Simulation summary

Compound; Symmetry; Case; Functional; Remark; Result
Zr2As; P4/nmm; -; PBEsol; -; average volume per atom 19 Å3/atom
Mg2HgZnTeS3; Cm; -; M06-2X; -; calculated bandgap 4.5 eV
ordered In2.5Ga0.5S4; I-4; [110] axis strained uniaxially by +1%; r2SCAN+D3(BJ)-ATM; -; calculated bandgap 0.0 eV
In4GaN2Sb3; R3m; -; LDA; doubtful; density of states within about 0.2 eV of the Fermi energy 0.231 states/eV per atom
Ti2Cu4Ni2B; I4/mmm; -; r2SCAN; -; density of states within about 0.2 eV of the Fermi energy 1.053 states/eV per atom
LiCu3; Pm-3m; +1.2% shear strain between [110] and [001]; r2SCAN; -; "density of states within about 0.2 eV of the Fermi energy 0.332 states/eV per atom; E_strain 0.291 meV/atom; tangential stress 0.750 GPa"
SrCuTeF; P4/nmm; [100] axis strained uniaxially by +1.2%; LDA; -; "E_strain 0.705 meV/atom; uniaxial normal stress (compression negative) 1.090 GPa"
Cu3Al3SiSe8; P-4; -; PBEsol; -; calculated bandgap 1.3 eV
SrAg2S2; I4/mmm; -; PBEsol; without LO-TO splitting; maximum zone-center phonon frequency (no LO-TO splitting) 271 cm^-1
Cd2Sn3O8; C2/m; 1.5 GPa; r2SCAN; -; "longest center-to-vertex distance in the Cd coordination polyhedron 2.380 Å; (V − V0)/V0 -1.355 %"
RuNiCuAl2; I4mm; -; PBEsol; -; ΔHf -0.5 eV/atom
CsLiGeF6; P312; +3% equibiaxial strain in (0001), other strain components zero; HISS; without LO-TO splitting; maximum zone-center phonon frequency (no LO-TO splitting) 630 cm^-1